Computed values

* reaction Ru(EtCp)2* → Ru(cyclo[C(CHCH3)CHCHCHCH])(EtCp)* + H* on Ru(0001): RPBE//rev-vdW-DF2 (remark: this method puts whole depositions too far uphill) ΔrE for separately adsorbed species -0.90 eV
* bare Mo(110), reaction InMe3 → InMe2* + Me* (dissociative adsorption), 1.12 nm² cell: RPBE//r2SCAN+rVV10 (remark: not checked against measurements; other bonds change too) reaction energy ΔE, separated reactants → product -2.52 eV